{"compound": "amorphous SiO2 with 4.1 OH/nm²", "system": "reaction O-[C6H15Si]* + MoO2Cl2 → O-MoOCl2(O[C6H15Si])* at a full inhibitor layer of butyl(dimethylamino)dimethylsilane (bound by SiMe2(nBu)(NMe2) + H* → SiC6H15* + C2H7N; 2.1 per nm²), less one molecule per cell,, 1.45 nm² of surface per supercell", "method": "HSE06-D3(BJ)//r2SCAN+rVV10", "remark": "not checked against measurements; one patch of a glass that a learned potential made; the slab has a lower form", "energy of the adsorbed products relative to the separated reactants [eV]": -0.64}
{"compound": "the reaction SiBrI2* → SiBrI* + I* on Si/Ti-terminated C54-TiSi2(131) (axes a < b < c)", "method": "RPBE//rev-vdW-DF2", "remark": "not checked against measurements; a bond is so stretched that an adsorbate may be little more than its pieces", "surface reaction energy ΔE, each adsorbate in its own cell [eV]": -1.17}
{"compound": "decomposition of adsorbed CHCHCC to adsorbed C2H2 and adsorbed C2 on the Mo(111) surface", "method": "rev-vdW-DF2", "remark": "not checked against measurements", "surface reaction energy ΔE, each adsorbate in its own cell [eV]": -0.66}
{"compound": "the reaction Rh(CH3)F5* + H* → RhF5* + CH4* on Al/Rh-terminated RhAl(110)", "method": "r2SCAN+rVV10//rev-vdW-DF2", "remark": "this method puts whole depositions too far uphill", "surface reaction energy ΔE, each adsorbate in its own cell [eV]": -1.48}
{"compound": "surface decomposition of SiI2OH* to SiIOH* + I* on the Si termination of tetragonal-phase MoSi2(112)", "method": "rev-vdW-DF2", "remark": "not checked against measurements", "surface reaction energy ΔE, each adsorbate in its own cell [eV]": -0.26}
{"compound": "otherwise H-covered 4H-SiC(000-1) with bilayer steps", "system": "reaction SiCl2(g) → SiCl2* (addition to dangling bonds; the Si atom bridges the two sites) at an atom of a step's edge and a top atom bonded to it (bare Si and bare C), 2.62 nm² cell", "method": "HSE06-D3(BJ)//r2SCAN+rVV10", "remark": "not checked against measurements", "energy change on going from the separated reactants to the product [eV]": -2.73}
{"compound": "bond scission of adsorbed CH3NH2 that gives CH3* and NH2* on Si-terminated WSi2(112) with the tetragonal crystal structure", "method": "rev-vdW-DF2", "remark": "not checked against measurements", "surface reaction energy ΔE, each adsorbate in its own cell [eV]": -1.26}
{"compound": "amorphous Al2O3 with 7.2 OH/nm²", "system": "reaction C4H4N* + H2 → pyrrole + H* at a full inhibitor layer of pyrrole (bound by pyrrole + OH* → C4H4N* + H2O; 2.7 per nm²), 1.11 nm² of surface per supercell", "method": "r2SCAN+rVV10", "remark": "this method missed its lab check on layers' densities and losses; one patch of a glass that a learned potential made; the slab has a lower form", "energy of the adsorbed products relative to the separated reactants [eV]": 0.85, "reaction energy including product desorption, relative to the separated reactants [eV]": 1.58, "desorption energy of the gaseous by-product [eV]": 0.73}
{"compound": "Si(100)-(2×1) fully terminated by H–Si–Si–OH dimers, all oriented the same way along the row", "system": "reaction O-H* + MgCp2 → O-Mg(C5H5)* + CpH (first ligand exchange), simulation box cross-sectional area: 1.18 nm2", "method": "RPBE//r2SCAN+rVV10", "remark": "not checked against measurements", "energy of reaction ΔEr (reactants and products both separated) [eV]": -0.54, "reaction energy ΔEr before product desorption, referenced to the separated reactants [eV]": 0.34, "desorption energy of the gas-phase product [eV]": -0.88}
{"compound": "otherwise clean GaN(10-10), with one In atom in the nearest like top site that isn't bonded to the site", "system": "reaction H* + H* → H2(g) (recombinative desorption) at two bonded surface atoms (Ga-H and N-H), slab model with a 1.32 nm² lateral cell", "method": "ωB97M-V//r2SCAN+rVV10", "remark": "not checked against measurements", "ΔE_rxn (separated products) [eV]": 2.03, "reaction energy to the adsorbed products, before desorption [eV]": 1.85, "desorption energy of the gaseous product [eV]": 0.18}
{"compound": "SiClOH* dissociation to OH* + SiCl* over the Ru/Si-terminated CsCl-type RuSi(110) slab", "method": "RPBE//rev-vdW-DF2", "remark": "not checked against measurements", "surface reaction energy ΔE, each adsorbate in its own cell [eV]": 0.71}
{"compound": "hydrogen-terminated Si(110) surface", "system": "reaction H* + H* → H2(g) (recombinative desorption) at two bonded surface atoms (Ge-H and Ge-H), slab model with a 1.25 nm² lateral cell", "method": "rev-vdW-DF2//r2SCAN+rVV10", "remark": "not checked against measurements; other bonds change too; the surface rearranged as it relaxed", "ΔE_rxn (separated products) [eV]": 1.16, "reaction energy to the adsorbed products, before desorption [eV]": 1.11, "desorption energy of the gaseous product [eV]": 0.05}
{"compound": "ruthenium (0001) surface with an ordered (2×2) oxygen adlayer in hcp hollows at 1/4 monolayer coverage", "system": "reaction BuSH → SBu* + H* (by S-H scission, on the surface's metal atoms; BuSH = butanethiol), 1.01 nm² of surface per supercell", "method": "optB88-vdW//r2SCAN+rVV10", "remark": "not checked against measurements", "reaction energy from the separated reactants to the adsorbed products, with the surface annealed [eV]": -2.12}
{"compound": "reaction WH2(Cp)* → WH2* + (Cp)* on W(110)", "method": "RPBE//rev-vdW-DF2", "remark": "this method puts whole depositions too far uphill", "surface reaction energy ΔE, each adsorbate in its own cell [eV]": 0.56}
{"compound": "amorphous HfO2 with 6.7 OH per nm²", "system": "reaction O-H* + HfCl4 → O-HfCl3* + HCl at a full inhibitor layer of hexanethiol (bound by HexSH + OH* → C6H13S* + H2O; 4.2 per nm²), 1.19 nm² cell", "method": "HSE06-D3(BJ)//r2SCAN+rVV10", "remark": "not checked against measurements; one patch of a glass that a learned potential made; the separated products may be too high", "reaction energy including product desorption, relative to the separated reactants [eV]": -0.11}
{"compound": "decomposition of adsorbed CF2C(O)CC(CF3)O to adsorbed CF3C(O)CCO and adsorbed CF2 on the Ir(211) surface", "method": "rev-vdW-DF2", "remark": "not checked against measurements", "surface reaction energy ΔE, each adsorbate in its own cell [eV]": -0.78}